Computed values

Crystal & Space group & System & Method & Remark & Result & measured \\
\hline
cubic HgTe & F$\bar{4}$3m & (110) surface plane, thickness t = 14.1 Å & DFT (PBE) & - & nearest-neighbor distance averaged over all atoms 2.826 Å; slab thickness d between the centres of the outermost atoms 12.23 Å; shortest nearest-neighbor distance 2.808 Å & - \\
orthorhombic CaCu$_{2}$Zn$_{3}$ & Cmmm & - & MS2 & doubtful: it includes the strain energy of another functional's geometry & E$_{mix}$ (ref. CaCu$_{5}$ and CaZn$_{5}$, both P6/mmm) -29.75 meV per atom & - \\
GeBiSbTe4 & C2/m & - & rev-vdW-DF2 & - & ΔH$_{f}$ -0.15 eV per atom & - \\
Si2N2O & Cmc21 & neutral N vacancy, 30-atom cell, from the pure elements & PET-OMat-S (machine-learned potential) & - & E$_{form}$ 5.15 eV & - \\
tetragonal Ba$_{2}$HfO$_{6}$Zr & P4/mmm & substitutional F on the O site (next to 1 Hf and 1 Zr), doped with 8.33% fluorine & r2SCAN meta-GGA & - & lattice parameter a 4.188 Å; c-axis length 8.478 Å; average distance from the dopant site to its 2 nearest neighbors 2.259 Å; relative change in mean atomic volume 1.021 % & - \\
WTiIr2O8 & Immm & - & DFT (PBEsol) & - & wavenumber of the lowest-lying optical phonon at the Brillouin zone centre (negative if imaginary) 36.57 cm-1 & - \\
tetragonal AsOYZn & P4/nmm & (100) surface plane, thickness t = 7.9 Å & DFT (PBE) & - & surface energy σ 0.83 J/m2 & - \\
hexagonal Ga$_{3}$Y & P6$_{3}$/mmc & neutral Ga monovacancy, cell size N$_{atoms}$ = 24 & DFT (PBEsol) & - & DOS within ~0.4 eV of E$_{F}$ 0.368 states/eV per atom & - \\
marcasite FeTe$_{2}$ & Pnnm & (010) surface plane, thickness t = 12.3 Å & PET-OMat-S (machine-learned potential) & - & surface energy σ 0.67 J/m2 & - \\
orthorhombic GeSi$_{11}$ & Pmm2 & - & r2SCAN meta-GGA & - & calculated maximum bandgap in the neighbourhood of the Fermi energy 0.746 eV; calculated highest occupied to lowest unoccupied eigenvalue gap 0.746 eV & - \\
3R-NbS2 & R3m & - & rev-vdW-DF2 & doubtful: it includes the strain energy of another functional's geometry & ΔH$_{f}$ -1.19 eV per atom & NbS2 (phase not stated): formation enthalpy -356 kJ/mol (298.15 K) \\
IrAgSi2 & Pmn21 & (100) surface, 3.6 Å film & rev-vdW-DF2 & doubtful & workfunction 4.45 eV & - \\